First-principles data

| crystal | symmetry | theory | result |
|---|---|---|---|
| Pd12Ag6Se | R-3, rhombohedral | DFT (r2SCAN) | palladium 4d density of states at the Fermi energy per eV per palladium atom 1.00; silver 4d density of states at the Fermi energy per eV per silver atom 0.091; selenium 4p density of states at the Fermi energy per eV per selenium atom 0.65 |
| AuGaGe | P63mc | DFT (r2SCAN) | spectral position of the reflectivity minimum 670 nm; reflectance at the local minimum of the reflection spectrum 43 % |
| Sc3Ru3SiSb2 | P-62m | DFT (r2SCAN) | shear elastic modulus 73.1 GPa; Young modulus 187 GPa; lateral contraction ratio ν 0.28; density 7.44 g/cm^3; B 143 GPa; universal anisotropy 0.06 |
| C6H9N3O5S | Cc, monoclinic | r2SCAN+rVV10 | shortest H–N bond length 1.02 Å; shortest C–H bond length 1.08 Å; shortest O–N bond length 1.24 Å; nearest-neighbour C–C distance 1.39 Å; shortest O–S bond length 1.44 Å |
| SrIn4 | Cmcm, orthorhombic | DFT (r2SCAN) | strontium 4d density of states at the Fermi energy per eV per strontium atom 0.50; indium 5s density of states at the Fermi energy per eV per indium atom 0.075; indium 5p density of states at the Fermi energy per eV per indium atom 0.40 |
| In3SnBi4 | C2/m, monoclinic | r2SCAN+rVV10 | formation energy 0.09 eV/atom |
| Zr2Cu2In | P42/mnm | DFT (r2SCAN) | zirconium 4d density of states at the Fermi energy per eV per zirconium atom 0.74; copper 3d density of states at the Fermi energy per eV per copper atom 0.095; indium 5s density of states at the Fermi energy per eV per indium atom 0.013; indium 5p density of states at the Fermi energy per eV per indium atom 0.13 |
| Eu4PdPt3 | Pmm2, orthorhombic | DFT (r2SCAN) | EFG tensor eigenvalue Vzz for Pd 6.50 ×10²¹ V/m²; EFG asymmetry parameter η at the Pd site 0.20; absolute value of the nuclear quadrupole coupling constant of palladium 104 MHz; highest ν_NQR(Pd) 30.9 MHz |